Computed values

r2SCAN predicts that orthorhombic ZnInGa6 (Pmm2, no. 25) has an absorptive part of the interband relative permittivity at 0.5 eV of 73, an absorptive part of the interband relative permittivity at 0.75 eV of 31, an absorptive part of the interband relative permittivity at 1 eV of 19, an absorptive part of the interband relative permittivity at 1.25 eV of 13, an absorptive part of the interband relative permittivity at 1.5 eV of 10 and an absorptive part of the interband relative permittivity at 2 eV of 8.8.
r2SCAN gives monoclinic Sc4PTe2S (P2/m, no. 10) an absorptive part of the interband relative permittivity at 3 eV of 6.5 and an absorptive part of the interband relative permittivity at 5 eV of 8.4.